First-principles data

We ran r2SCAN+rVV10 on La2AsO4N3 [P-1] and found that its atomic volume is 16.9 A^3/atom.